First-principles data

Calculations on the reaction O-H* + HfCp(NMe2)3 → O-Hf(C5H5)(NMe2)2* + HNMe2 (HfCp(NMe2)3 = (cyclopentadienyl)tris(dimethylamido)hafnium) at a full inhibitor layer of 1,2,4-triazole (bound by triazole + OH* → C2H2N3* + H2O; 4.2 per nm²), less one molecule per cell, on amorphous HfO2 with 6.7 OH per nm² (1.19 nm² cell, gas at 10 Pa) with transition-state theory on ωB97M-V//r2SCAN+rVV10 (remark: not checked against measurements; a surface atom is drawn up, over an unknown barrier; from a constrained structure, not a true saddle; one patch of a glass that a learned potential made; the top may be a constrained point on the way into the layer; with estimated vibrations) yield a log10 of the net rate per site in s⁻¹ at 150 °C, for this reaction in the absence of competing ones of -9.4, a log10 of the net rate per site in s⁻¹ at 250 °C, for this reaction in the absence of competing ones of -8.7 and a log10 of the net rate per site in s⁻¹ at 350 °C, for this reaction in the absence of competing ones of -8.3.